First-principles data

Compound & Space group & Method & Remark & HSE06 valence band offset (hole barrier) from GaAs [eV] \\
\hline
rhombohedral Ra$_{3}$Mo$_{2}$O$_{9}$(0001) & R$\bar{3}$m & band alignment (HSE06, as a correction to r2SCAN+U) & about 1.6 eV more on a face of like energy; the crystal distorts in a learned potential & 0.02 \\